Calculated properties

Crystal	Symmetry	Case	Theory	Remark	Result
AsGaSe₂Te	Cm	sheet, 2 layers	rev-vdW-DF2	-	mean distance to the nearest neighbour 2.647 Å; height between the outermost atoms 15.98 Å; mean spacing of the layers 9.486 Å
CsK₃Ag₂Bi₂	Pm	-	PBE+D3(BJ)	doubtful	hole mass (harmonic mean over directions) 1.431 m_e
Pt₂S₂SeTe	P3m1	neutral selenium-on-tellurium antisite, 24-atom cell, from the pure elements	r²SCAN+rVV10	doubtful: it includes the strain energy of another functional's geometry	defect formation energy -0.2 eV
TiMoSi₂	-	(100) film, about 8 Å thick (on the ordered crystal's own axes), with Zr for the outermost Ti	GGA-PBE	-	density of states within about 0.2 eV of the Fermi level 0.630 states/eV per atom